DFT results

Within r2SCAN+rVV10, AgInGeSe4(100) (I-4) is found to have a γ_surf of 0.71 J m-2. Within r2SCAN+rVV10, In31OsTe16S32(110) (Cm) (remark: may be polar) is found to have a γ_surf of 0.51 J m-2. Within r2SCAN+rVV10, ordered Hg0.25Cd0.75Te(102) (I-42m) is found to have a γ_surf of 0.34 J m-2. The (201) surface of ScZr3N4 (Cmmm) was studied in r2SCAN, where its γ_surf equals 1.57 J m-2. C15 ZrW2(210) was studied in PBEsol, where its γ_surf equals 3.34 J m-2. B19 NbPt(011) was studied in r2SCAN, where its γ_surf equals 2.29 J m-2. Within r2SCAN+rVV10, the (10-1) surface of PSe (P21/c) is found to have a γ_surf of 0.14 J m-2. Within r2SCAN, ordered Ta3W1.5Mo0.5(113) (P2_1/m) is found to have a γ_surf of 2.90 J m-2. VS3(101) (P2_1/m) was studied in r2SCAN+rVV10, where its γ_surf equals 0.39 J m-2. Within r2SCAN+rVV10, Cd2Ir2O7 pyrochlore(111) is found to have a γ_surf of 1.56 J m-2. LiPdGa2(111) (Fm-3m) was studied in r2SCAN, where its γ_surf equals 0.85 J m-2. Within r2SCAN, Fe14CoGa(001) (Cmmm) is found to have a γ_surf of 2.33 J m-2. Within r2SCAN, the (112) surface of LuCuGa2 (Cmcm) is found to have a γ_surf of 1.24 J m-2. Ca3SbBr3(100) (Pm-3m) was studied in r2SCAN+rVV10, where its γ_surf equals 0.39 J m-2. The (100) surface of Pt3Ge2 (Cmcm) was studied in r2SCAN, where its γ_surf equals 1.13 J m-2. Ti4N5(100) (I4/m) was studied in r2SCAN, where its γ_surf equals 1.47 J m-2. Cs3Ag3Bi2(0001) (R-3m) was studied in r2SCAN, where its γ_surf equals 0.16 J m-2. Sc2Ir5ZnB2(110) (P4/mbm) was studied in r2SCAN, where its γ_surf equals 2.22 J m-2. The (170) surface of MgCoGa2 (Cmcm) (no spin) was studied in r2SCAN, where its γ_surf equals 1.13 J m-2. The (01-12) surface of Sr2Mg2Al15 (R-3m) was studied in r2SCAN, where its γ_surf equals 0.76 J m-2. Within r2SCAN, the (011) surface of InGaO2 (Pbca) is found to have a γ_surf of 0.34 J m-2. The (101) surface of PtCd (P4/mmm) was studied in r2SCAN, where its γ_surf equals 1.18 J m-2. Mn3Sn2(001) (Pnma) was studied in r2SCAN, where its γ_surf equals 0.95 J m-2. tetragonal garnet CaGeO3(001) was studied in r2SCAN (remark: may be polar), where its γ_surf equals 1.37 J m-2. The (321) surface of Tl2ZnGeTe4 (I-42m) was studied in r2SCAN+rVV10, where its γ_surf equals 0.38 J m-2. Mg2CdTeSe2(10-10) (P3m1) was studied in r2SCAN+rVV10, where its γ_surf equals 0.63 J m-2. Within r2SCAN+rVV10, Sr2F5(10-11) (R-3m) (remark: may be polar) is found to have a γ_surf of 0.59 J m-2. Hf2ZrFe9(01-15) (R-3m) was studied in r2SCAN, where its γ_surf equals 2.58 J m-2. Lu2Fe3Al(01-15) (R-3m) was studied in r2SCAN, where its γ_surf equals 1.71 J m-2. Within r2SCAN+rVV10, Zr2Be17(10-11) (R-3m) is found to have a γ_surf of 2.88 J m-2. Within r2SCAN, AgMgF3(11-20) (R-3c) is found to have a γ_surf of 0.72 J m-2. LiNbO3-type ZnSnO3(01-15) was studied in r2SCAN+rVV10 (remark: may be polar), where its γ_surf equals 1.90 J m-2.